We ran PBE0 on SmTmO$_{3}$ (#62) and found that its volume per atom is 14.0 Å^3/atom.
When La$_{3}$BiO$_{6}$ (#148) is calculated with HSE, the calculated direct gap E$_{g}$^dir is 3.97 eV.
We ran anisotropic Eliashberg theory in r2SCAN on CaSmGa4 (F-43m) and found that its r2SCAN superconducting critical temperature from the anisotropic Eliashberg equations is 1.6 K.
We ran r2SCAN+U on ZrVO4 (P2/c) and found that its phonon mean free path at 50% cumulative lattice thermal conductivity at 600 K (BTE, r2SCAN+U) is 9.7 nm and its four-phonon contribution to the total scattering rate of heat-carrying phonons at 600 K (BTE, r2SCAN+U) is 7.5 %.